## bare RuAl (110) substrate, Cl atom (in Cl2Sn; bonded to Sn) of reacted SnCl4 (split into Cl2Sn (on Ru) and 2 × Cl (on Al and Ru)), surface coverage 1.00 nm⁻²
r2SCAN+rVV10 results
remark: other products may be lower
Cl–Sn bond length: 2.36 angstrom
height z (z = 0 at the top heavy atom of the adsorbate-free surface): 4.2 angstrom

## α-cristobalite SiO2(101) surface with 4.9 single silanol groups per nm², Cl atom (bonded to Sn; 4.5 Å above the adsorbate-free surface's top heavy atom) of intact adsorbed SnCl4, surface coverage 0.61 nm⁻²
r2SCAN+rVV10 results
Cl–Sn bond length: 2.33 angstrom